Calculated properties

fluorinated monoclinic HfO2(001), with 7.6 bridging F per nm², surface F atom (bonded to 2 Hf, and to Hf of the adsorbate; 0.1 Å above the adsorbate-free surface's top heavy atom) beside intact adsorbed Hf(NMe2)4, coverage 0.95 per nm² by r2SCAN ΔSCF on r2SCAN+rVV10 geometries (remark: its lab check passed, but had no case like this; one of several forms of this termination; the surface is metastable, as it has a lower form) -> binding energy E<sub>b</sub> of the fluorine 1s level with respect to the vacuum level of the surface without adsorbates (calibrated to one measured line) 691.38 eV
Si(100)-p(2×2) (clean, buckled dimers), surface Si atom (bonded to 3 Si, and to I of the adsorbate; 0.4 Å below the adsorbate-free surface's top heavy atom; one of 3 alike) beside intact adsorbed TiI4, surface coverage 0.85 nm⁻² by HSE06 ΔSCF on r2SCAN+rVV10 geometries (remark: its lab check passed, but had no case like this; at best metastable, as a reacted form is lower; less sure, as electrons probably drifted into a level that the hole pulls down) -> binding energy E<sub>b</sub> of the silicon 2p3/2 level with respect to the vacuum level of the surface without adsorbates (calibrated to one measured line) 105.07 eV, XPS chemical shift of Si 2p3/2 from the substrate component 0.78 eV
near-interfacial C atom occupying one Si site in a stack of SiO<sub>2</sub> on the polar planes of 4H-SiC, interface 2 between 4H-SiC (C face, (000-1)) and amorphous SiO<sub>2</sub>, 1.3 Å into the SiO<sub>2</sub>, 4 O nearest neighbours by HSE06 (remark: one site in one model; shallow levels aren't counted; includes a wider rearrangement of the stack; involves a charge that breaks a bond of the interface's own) -> trap charge state in equilibrium with E<sub>F</sub> at E<sub>v</sub> of 4H-SiC 2 e, q(E<sub>F</sub> = E<sub>C</sub>), 4H-SiC -2 e
wurtzite AlN with O on 6.25% of the anion sites and compensating vacancies on 2.08% of the cation sites, (0001) film at -2% biaxial strain, Al47N45O3 cell, uniform polarization reversal through the layered hexagonal structure by r2SCAN (remark: the same calculation in r2SCAN+rVV10 missed its lab check; real films switch at far lower fields) -> intrinsic coercive field from max. dE/dP along the path, forward switching 45.9 MV/cm, ideal coercive field from the steepest point of the switching energy profile, backward 46.0 MV/cm
4H-carborundum (P6<sub>3</sub>mc), pair made of a Be atom occupying a Si lattice site and a F interstitial, ground-state configuration in each charge state by DD-r2SCAN (remark: the pair may not be bound; not checked against measurements) -> defect relaxation volume in charge state -3 at E<sub>F</sub> = E<sub>VBM</sub> 9.4 Å3, trace of the relaxation volume tensor for q = -3, E<sub>F</sub> at the CBM 8.0 Å3, slope of defect formation energy vs. (001) biaxial tensile strain, charge state -3, Fermi level at VBM -159 meV/%, dE_f/dε for uniaxial stress ∥ [100] (ε > 0 in tension, q = -3, E<sub>F</sub> = E<sub>VBM</sub>, min. over orientations) -79 meV/%, upper limit over orientations of the formation energy vs. tensile strain slope, uniaxial stress along [100], charge -3, Fermi energy at the valence band edge -55 meV/%
gaseous Y(NMe2)3, name: tris(dimethylamido)yttrium by r2SCAN-D4//ωB97X-D3(BJ) (remark: not checked against measurements) -> vertical IP 6.48 eV, adiabatic ionisation potential (AIP) 6.51 eV, EA (vertical) 0.30 eV, EA_adiab 0.57 eV, anion vertical electron detachment energy (VEDE) 0.69 eV
elemental rhodium (Rh) (Fm-3m), solute Mo on the (111) surface, surface: vicinal (332) (unreconstructed), step: B (close-packed, triangular microfacet), terrace width: 12.3 Å, line density: 1 Mo/8.0 Å of step, site: substitutional Mo_Rh in the step edge by RPBE on rescaled PBEsol geometries -> local magnetic moment on Mo 0.0 μ_B
bare Pt(111) surface, C atom (in C6H18N3Si; bonded to 3 H and N; C-N 1.45 Å) of reacted SiH(NMe2)3 (split into C6H18N3Si (on Pt) and H (on Pt)), surface coverage 0.94 nm⁻² by r2SCAN ΔSCF on r2SCAN+rVV10 geometries (remark: its lab check passed, but had no case like this; other products may be lower; the hole is probably overscreened in this small cell) -> C 1s binding energy (referenced to the Fermi level, calibrated to one measured line) 285.39 eV
gaseous CH3CF2CH3, name: 2,2-difluoropropane by G0W0@ωB97X-D3(BJ)//ωB97X-D3(BJ) (remark: not checked against measurements) -> IE of occupied level 9, numbered from the top with degenerate levels merged 20.9 eV, IE of occupied level 10, numbered from the top with degenerate levels merged 23.7 eV, IE of occupied level 11, numbered from the top with degenerate levels merged 25.8 eV, IE of occupied level 12, numbered from the top with degenerate levels merged 37.1 eV, IE of occupied level 13, numbered from the top with degenerate levels merged 38.7 eV
bare tetragonal SrTiO3(001), SrO-ended, ordered monolayer of the amine C10H6F17N (R-NH2 → RNH2*, R = 1H,1H,2H,2H-perfluorodecyl) by r2SCAN+rVV10 on rev-vdW-DF2 geometries (remark: not checked against measurements; a small difference, which magnifies errors) -> energy change per molecule added on taking the packing density from 1.65 to 2.20 per nm² (negative if energy is released) -1.3 eV, energy change per molecule added on taking the packing density from 2.20 to 3.30 per nm² (negative if energy is released) -1.4 eV
SiHCl3 adsorbed on a free monolayer of WS2, coverage 0.72 per nm², intact by ωB97M-V//r2SCAN+rVV10 (remark: not checked against measurements) -> binding energy to the surface (negative if bound) -0.46 eV
h-BN (P63/mmc), O on N's site next to O on N's site, at the measured lattice, charge +1, spin 1/2, about Cs symmetry, nucleus: N with 3 B at 1.44 to 1.46 Å, 1.46 Å from the atom with the most spin by DD-PBE0 on HSE06 geometries -> isotropic ¹⁴N hfcc 9.75 MHz, ¹⁴N anisotropic hyperfine constant b (A∥ = a + 2b) 1.95 MHz, ¹⁴N nuclear quadrupole coupling constant -0.81 MHz, Voronoi spin population of the atom 0.035 electrons
bare NiAl(110), ordered monolayer of the alkyne C10H18 (R-C≡CH → RCC* + ½ H2, R = octyl), 3.46 molecules per nm², 2 per cell by optB88-vdW on rev-vdW-DF2 geometries (remark: not checked against measurements) -> monolayer formation energy per molecule from the uncoated substrate and the vapor (negative values favorable) -1.82 eV
WF<sub>6</sub> on the Si-precovered (14.5 atoms nm⁻²), Si-terminated tetragonal WSi<sub>2</sub>(112) surface, A = 1.24 nm² by rev-vdW-DF2 (remark: this method missed its lab check on clean surfaces; an adsorbed state may be short-lived; the search may have missed a lower arrangement of the layer) -> ΔE<sub>ads</sub> (negative for stable adsorption) -0.44 eV
Al<sub>3</sub>Ni<sub>2</sub> (P-3m1), Mo atom occupying an Al lattice site, most favorable crystallographically distinct site, rich conditions limited only by the pure elements or spontaneous vacancies, no other intermetallics or compounds included by optB86b-vdW on r2SCAN geometries (remark: not checked against measurements) -> heat of solution of bulk molybdenum at the Ni-rich limit 1.36 eV, heat of solution of bulk molybdenum at the Al-rich limit 2.38 eV
MoC (P-6m2), (0001) surface, WC-type structure, 16.9 Å slab, with a stepped cut in a cell of 5.82 × 5.82 Å at 60°, on one of the slab's two faces, for the Mo atom 1.27 Å below the outermost atom by r2SCAN -> net Bader charge 1.03 e, d<sub>min</sub>(Mo-C) 2.114 Å
post-reactive complex in the gas-phase reaction of Rh(OH)<sub>2</sub>F<sub>4</sub> with H<sub>2</sub>O to give Rh(OH)<sub>3</sub>F<sub>3</sub> and HF, quartet state by ωB97M-V//ωB97X-D3(BJ) (remark: not checked against measurements) -> ΔH_298 with respect to the isolated reactants -59.0 kJ mol⁻¹
H abstraction from N<sub>2</sub>H<sub>4</sub>* forming NH<sub>2</sub>NH* and H* on Ir(111) functionalized with 3.1 acac per nm², 1.61 nm² cell, acac: acetylacetonate by RPBE//rev-vdW-DF2 (remark: the layer has a lower arrangement that the search missed; the barrier may be too high, as the path starts above the reactants' lowest state; the search may have missed a lower arrangement of the layer; any barrier to entering the layer is left out) -> apparent activation barrier, referenced to the gas-phase reactant 1.09 eV
Sn<sub>4</sub>Ni<sub>3</sub> (C2/m), Ni3Sn4-type structure, axes b < c < a, β = 105°, in shear on (100) along [010], other stresses relaxed by r2SCAN -> G (small strain) 54 GPa
β-Si<sub>3</sub>N<sub>4</sub>(0001) with NH<sub>2</sub> and NH coverages of 6.0 and 6.0 nm⁻², gain peak (mostly the scissor of NH2 bonded to Si) in the infrared difference spectrum (after less before, reacting groups only, field normal to the surface, 20 cm-1 line width) of the step N-H* + HfCl4 → N-HfCl3* + HCl, simulation cell of 1.5 nm² by r2SCAN+rVV10 (remark: not checked against measurements; the product may have lower forms) -> IR intensity gain per cell, expressed as a single line of equal peak height 37 km/mol
germanium (Ge) (Fd-3m), In on Ge's site at the 30° Shockley partial, Burgers vector 1/6⟨112⟩, line along ⟨110⟩, glide plane (111), core structure: glide set, with its core atoms paired along the line, one defect per 16.1 Å of line by HSE06 on r2SCAN geometries (remark: not checked against measurements; an electronic state is unsure) -> ground-state charge of the core-segregated defect with E<sub>F</sub> at the middle of the band gap -1 e, most stable charge state in the bulk with the Fermi level at mid-gap -1 e
amorphous In-Ga-Zn oxide (In:Ga:Zn = 10:1:1), In atom (bonded to 5 O; 3.86 Å from the defect) at interstitial H (charge -1; as a hydroxyl; nearest metals In at 2.7 Å, In at 2.8 Å, In at 2.8 Å, In at 3.0 Å and In at 3.0 Å) by r2SCAN (remark: such values missed their lab check, which had only other elements; a learned potential made the glass; metals trap two of the electrons, and in HSE06 such forms are almost never as stable as charge +1; includes a lasting rearrangement of the glass) -> C_Q(¹¹⁵In) 231 MHz, quadrupolar asymmetry 0.13
hexagonal La2O3 (P-3m1), Bi on La's site, charge +1, spin 1/2, about C3v symmetry, nucleus: La with 7 O at 2.38 to 2.75 Å, 5.32 Å from the atom with the most spin, mean of 3 alike by PBEsol on HSE06 geometries (remark: this charge is never the stable one) -> Voronoi spin population of the atom 0.004 electrons
zinc-blende gallium monoarsenide, pair made of Ga on the As site and a N atom occupying an As lattice site, charge +1, spin 1/2, about C1 symmetry, nucleus: As with 4 Ga at 2.44 to 2.47 Å, 4.16 Å from the atom with the most spin by DD-PBE0 on HSE06 geometries -> C<sub>Q</sub>(⁷⁵As) 11.9 MHz, Voronoi spin population of the atom 0.045 electrons
transition state of the gas-phase oxidative addition RhCp + PH3 → RhH(PH2)Cp, on the triplet potential energy surface, elementary step 2 of 2 by ωB97X-D3(BJ) -> imag. freq. (abs. value) 113 cm⁻¹, sum of Hirshfeld charges on the atoms of the first reactant 0.09 e, total spin population on the atoms of the first reactant 1.47
hydroxylated α-Al<sub>2</sub>O<sub>3</sub>(0001) slab bearing 15.3 bridging OH per square nanometer of surface, band of the antisymmetric C-H stretch of CH2 bonded to two C (mixed with the symmetric C-H stretch of CH3 bonded to C; one mode per cell) at the reacting site after the step O-H* + Ru(EtCp)2 → O-Ru(EtCp)* + EtCpH, simulation cell of 1.4 nm² by PBEsol (remark: not checked against measurements; the product may have lower forms) -> infrared intensity I<sub>⊥</sub> (per cell, field perpendicular to the surface plane) 1.1 km/mol
InGaZnO<sub>4</sub> (space group R3m) with 1.56% S substitution on the O sublattice (7.7×10²⁰ cm⁻³), Ga and Zn each in their own layers, supercell of neutral dopants, 3m dopant site with 1 Ga and 3 Zn nearest neighbors, lattice constants from undoped r2SCAN, SOC not included by LAK on r2SCAN geometries (remark: not checked against measurements; another form is close in energy, and other methods may prefer it) -> doping-induced valence band edge shift (aligned at the host cores) 0.172 eV, unfolded weight at the valence band edge E<sub>v</sub> 55 %, S-projected weight of the valence-band edge 19 %, host-core-aligned shift of the conduction band minimum (CBM) with doping 0.057 eV, spectral weight P<sub>Km</sub>(k) of the conduction band edge state 99 %, CBM weight on S 0.7 %
product complex (PC) for the ligand exchange In(C<sub>2</sub>H<sub>5</sub>)F<sub>2</sub>(g) + Zn(C<sub>2</sub>H<sub>5</sub>)<sub>2</sub>(g) → In(C<sub>2</sub>H<sub>5</sub>)<sub>2</sub>F(g) + Zn(C<sub>2</sub>H<sub>5</sub>)F(g), total electron spin 0 by ωB97X-D3(BJ) -> In-F internuclear distance for the bond broken in going from reactants to products 2.17 Å, Mayer bond order of the In–F bond broken in the reaction 0.30, Zn-C internuclear distance for the bond broken in going from reactants to products 4.22 Å, Mayer bond order of the Zn–C bond broken in the reaction 0.00, distance between the In and C atoms that become bonded in the reaction 2.13 Å, In-C MBO (bond formed on reaction) 1.02
La substituted at the W position in non-crystalline W<sub>36</sub>Si<sub>14</sub>N<sub>50</sub>, mean of the per-site values by r2SCAN (remark: a learned potential made the glass) -> Bader charge of La 1.65 e, volume assigned to lanthanum by Bader partitioning of the charge density 18.1 Å3, La magnetic moment 0 μ_B, nearest-neighbour distance from La 2.28 Å
reaction Co(tmeda)* → Co(CH3N(CH3)CH2CHN(CH3)CH3)* + H* on Co/Si-terminated CoSi2(110), tmeda: tetramethylethylenediamine by harmonic transition-state theory on optB88-vdW//rev-vdW-DF2 (remark: the same calculation in rev-vdW-DF2 missed its lab check on barriers) -> log10 k<sub>fwd</sub> (s⁻¹) at 200 °C 6.7, log10 k<sub>fwd</sub> (s⁻¹) at 300 °C 8.0, log10 k<sub>fwd</sub> (s⁻¹) at 400 °C 8.9, log10 of the site-normalized backward rate constant in s⁻¹ at unit coverages, 300 °C 4.9
(110)-oriented InP with a clean surface, etch step PF3(g) → F (on 1 In) + PF2 (on 1 P) (PF3 breaking its P-F bond), cell area 1.47 nm² by r2SCAN+rVV10 (remark: the saddle may be that of another motion) -> F-P separation at the saddle point (bond broken in the reaction) 2.56 Å, lower bound on the magnitude of the transition-state imaginary frequency 53 cm⁻¹
α-quartz SiO2(0001) with 9.7 geminal silanols per nm², intact adsorbed SiF2, coverage 0.70 per nm² by r2SCAN on r2SCAN+rVV10 geometries -> change in vacuum level on adsorption (after minus before) 0.34 eV